DFT results

r2SCAN+rVV10 run on P4/mmm TiAlN2(001) [rock salt (100)] on Fm-3m LiF(100), fit 2 (remark: this method failed a lab check: work of separation) finished: work of separation = 0.391 J/m²
r2SCAN+rVV10 run on P-3m1 HfS2(0001) on F-43m CdTe(110) finished: work of separation = 0.191 J/m², minimum atom–atom distance between film and substrate = 3.55 Å, interface dipole barrier = 0.102 eV
r2SCAN+rVV10 run on MgCl2(0001) (P-3m1)/GdVO4(100) (I41/amd) interface finished: work of separation = 0.260 J/m², minimum atom–atom distance between film and substrate = 2.98 Å, interface dipole barrier = -0.205 eV
r2SCAN+rVV10 run on MoC(11-20) (P-6m2)/AgAlTe2(101) (I-42d) interface (remark: this method failed a lab check: work of separation) finished: work of separation = 1.69 J/m²
r2SCAN+rVV10 run on La2BiO2(103) (I4/mmm)/CdCN2(11-20) (R-3m) interface (remark: this method failed a lab check: work of separation) finished: work of separation = 0.932 J/m²
r2SCAN+rVV10 run on ZrO2(100) (P42/nmc)/Si(100) (Fd-3m) interface finished: work of separation = 1.53 J/m², minimum atom–atom distance between film and substrate = 1.70 Å, interface dipole barrier = -1.87 eV
r2SCAN+rVV10 run on KCl(110) (Fm-3m)/KPrO2(10-14) (R-3m) interface finished: work of separation = 0.387 J/m², minimum atom–atom distance between film and substrate = 2.76 Å, interface dipole barrier = 0.562 eV
r2SCAN+rVV10 run on P63/mmc Os(0001) on P63/mmc Ho(0001) finished: work of separation = 4.33 J/m², minimum atom–atom distance between film and substrate = 2.65 Å, contact potential difference Φ(Os) − Φ(Ho) = 2.12 eV
r2SCAN+rVV10 run on SnO2(110) (rutile type) covered by Ir(111) (remark: this method failed a lab check: a work of adhesion's change between two substrates) finished: work of separation = 1.77 J/m², work of adhesion (limited to the metal's work of cohesion) = 1.77 J/m², equilibrium wetting angle θeq = 113 °
r2SCAN+rVV10 run on Fm-3m Ir2P(111) on P-3m1 La2O3(0001) (remark: this method failed a lab check: work of separation) finished: work of separation = 1.49 J/m²
r2SCAN+rVV10 run on NaI(100) (Fm-3m)/LuN(100) (Fm-3m) interface finished: work of separation = 0.320 J/m², minimum atom–atom distance between film and substrate = 3.45 Å, interface dipole barrier = -0.142 eV
r2SCAN+rVV10 run on P-3m1 CaO2H2(0001) on F-43m CdTe(111)B finished: work of separation = 0.552 J/m², minimum atom–atom distance between film and substrate = 2.32 Å, interface dipole barrier = -2.43 eV